Simulation summary

| crystal | space group | case | theory | result |
|---|---|---|---|---|
| TiFeCo | Imma | (211) surface | DFT-r2SCAN | work function 4.17 eV |
| AsCu2O4 | I4_1/amd, no. 141 | (101)-oriented surface | DFT-r2SCAN | surface energy 0.69 J/m2 |
| LiO4SiTi | P4_122, no. 91 | - | DFT-HSE06 | volume 9.4 Å³/atom |
| Ca3Hf5N10Zr2 | C2/m, no. 12 | - | DFT-r2SCAN | net magnetic moment 0.00 μB/atom |